Computed values

Formula & Symmetry & Functional & Remark & Result \\
\hline
SrCa2(O2)3 & C2/c & derived from HSE06, and from the study of self-trapping (r2SCAN, with the carrier's self-interaction removed), with any spin-orbit correction & - & computed bandgap with any SOC correction, minus the depth of the hole polaron level 2.83 eV \\
Th$_{2}$SnO$_{5}$ & P2$_{1}$/m & r2SCAN meta-GGA & - & net magnetic moment μ 0.00 μB per atom \\
BaCu$_{2}$SiTe$_{4}$ & P3$_{1}$21 & derived from a search for surface states (r2SCAN) & may differ on a face or cut of like energy & fraction of the bulk semilocal band gap retained at the surface 76 % \\
Zn$_{2}$Ge$_{3}$O$_{8}$ & Pmn2$_{1}$ & r2SCAN meta-GGA & - & computed E$_{g}$^dir 2.55 eV \\